r2SCAN+rVV10 gives GaN(110) (F-43m) covered by RhSi(110) (P2_13) a shortest film–substrate distance of 1.74 Å and an interface dipole potential of 0.57 eV. r2SCAN+rVV10 gives F-43m NiMnSb(100) on P21/c Ag2SiS3(001) a shortest film–substrate distance of 2.19 Å and an interface dipole potential of -0.78 eV. r2SCAN with HSE06 band edges predicts that ReO3 on 3C-SiC(001) (remark: this method failed its lab check) has a Schottky barrier to the conduction band of 0.63 eV and a Schottky barrier to the valence band of 1.59 eV. r2SCAN+rVV10 with HSE06 band edges gives monolayer WS2 contacted by Al(110) (remark: this method failed a lab check: a barrier's change between two contacts, against spectra) a Schottky barrier to the conduction band of 0.333 eV and a Schottky barrier to the valence band of 1.733 eV.